When a vacuum-separated HfO2 (001) slab containing 6 cation planes and constructed from the non-centrosymmetric orthorhombic structure (space group Pca2_1) (polar axis c, 1×2 cell, with 2 × (OH⁻ added on the positive face and H⁺ added on the negative face), doped with 1 Zr for Hf per 52 Å² cell, dopants in the outermost cation layer at the polarization's negative face) is calculated with PBEsol on r2SCAN+rVV10 geometries (remark: not checked against measurements), the solution energy (taking up monoclinic ZrO2 and giving off monoclinic HfO2) is -0.130 eV per Zr.